Computed values

compound	case	theory	d(In–N) for the bond to the leaving group [Å]	imaginary frequency magnitude [cm^-1]
transition state of the aqueous hydrolytic cleavage of In-N in In(OH)F(H₂O)-NHIn(OH)₂(H₂O) (InN model cluster)	3 further explicit waters, in pure water, hydrolysis; at this point: In-N breaks and H transfer	B3LYP-D4/C-PCM	2.970	142